Simulation summary

HBr adsorbed on AlN(0001), with OH on three in four of the top Al atoms and H2O on the rest, coverage 1.00 per nm², intact by ωB97M-V//r²SCAN+rVV10 (remark: not checked against measurements; the slab has an unscreened polarization field; the surface is metastable, as it has a lower form; at best metastable, as a reacted form is lower in r2SCAN+rVV10) -> adsorption energy, negative when adsorption is favourable -0.19 eV